With r2SCAN+rVV10, we obtain for Au single atom on free-standing 1L 1H-MoS2 with an opposite-face S divacancy at minimum separation, at 2% biaxial tensile strain (remark: not checked against measurements; the top is a crossing of two electronic states; leaving the opening costs more) a barrier to pass through the sheet from where it lands of 2.12 eV. Calculations on one Zn atom on free-standing monolayer 1H-WS2 with two S vacancies, one in each face and as close as they can be with r2SCAN+rVV10 (remark: not checked against measurements) yield a barrier to pass through the sheet from where it lands of 3.37 eV. With HSE06+rVV10 on r2SCAN+rVV10 geometries, we obtain for one Ga atom on free-standing monolayer 1T-SnS2 with one S vacancy in the upper face (remark: not checked against measurements; from below, a trap on the path costs more to leave) a barrier to pass through the sheet from where it lands (from above) of 0.91 eV and a barrier to pass through the sheet from where it lands (from below) of 1.09 eV. Calculations on one Ag atom on a free-standing trigonal-prismatic (1H) TaS2 monolayer missing one S atom from its upper face with r2SCAN+rVV10 on rev-vdW-DF2 geometries (remark: not checked against measurements; from below, a trap on the path costs more to leave; noisy, as this method makes the sheet falsely magnetic) yield a barrier to pass through the sheet from where it lands (from above) of 3.84 eV and a barrier to pass through the sheet from where it lands (from below) of 2.93 eV. With RPBE on r2SCAN+rVV10 geometries, we obtain for one indium atom on an unsupported 1T-phase PtSe2 monolayer with one selenium vacancy on the upper side (remark: not checked against measurements; may not be converged; the highest hop lies on one face, not in the crossing) a barrier to pass through the sheet from where it lands (from above) of 1.41 eV, a barrier to pass through the sheet from where it lands (from below) of 0.96 eV and a barrier to pass through the sheet from its deepest site of 1.17 eV. Calculations on a single Rh adatom on suspended single-layer 1H-MoS2 containing one S vacancy in its upper face, at 4% biaxial tension with RPBE on r2SCAN+rVV10 geometries (remark: not checked against measurements) yield a barrier to pass through the sheet from where it lands (from above) of 2.87 eV and a barrier to pass through the sheet from where it lands (from below) of 1.16 eV. With RPBE on r2SCAN+rVV10 geometries, we obtain for an Pb atom adsorbed on free-standing graphene containing a divacancy with 4 N-for-C substitutions around its edge (remark: not checked against measurements) a barrier to pass through the sheet from where it lands of 4.68 eV. Calculations on a single N atom on a pristine freestanding 1H-MoS2 monolayer with RPBE-D3(0) on r2SCAN+rVV10 geometries (remark: r2SCAN+rVV10 missed the one such barrier measured; bonds of the sheet break open; a trap on the path costs more to leave; the atom probably desorbs more easily than it passes; partly strain, at r2SCAN+rVV10's lattice constant) yield a barrier to pass through the sheet from where it lands of 1.62 eV. Calculations on lone titanium adatom on suspended monolayer 1H-MoTe2 with a molybdenum monovacancy with rev-vdW-DF2 on r2SCAN+rVV10 geometries (remark: not checked against measurements; the top is a crossing of two electronic states; a trap on the path costs more to leave; leaving the opening costs more) yield a barrier to pass through the sheet from where it lands of 0.15 eV. With HSE06+rVV10 on r2SCAN+rVV10 geometries, we obtain for one Na atom on free-standing pristine hexagonal bilayer SiO2 (remark: not checked against measurements) a barrier to pass through the sheet from where it lands of 0.65 eV. With rev-vdW-DF2 on r2SCAN+rVV10 geometries, we obtain for Mo/1H-WSe2 free-standing monolayer with two adjacent top-face Se monovacancies (one Mo atom) (remark: not checked against measurements; the top is a crossing of two electronic states; from below, a trap on the path costs more to leave; assumes that the spin changes freely) a barrier to pass through the sheet from where it lands (from above) of 3.68 eV. Calculations on one Sr atom on free-standing graphene with a single C vacancy with r2SCAN+rVV10 (remark: not checked against measurements) yield a barrier to pass through the sheet from where it lands of 7.18 eV.